Task: estimate the AFQMC result for monoclinic Li2CO3 (r2SCAN-optimized structure).
Answer: atomization energy per atom 5.23 eV/atom

Q: What does r2SCAN+rVV10 give for wurtzite-derived Zn2PN3?
A: The atomization energy per atom is 4.15 eV/atom.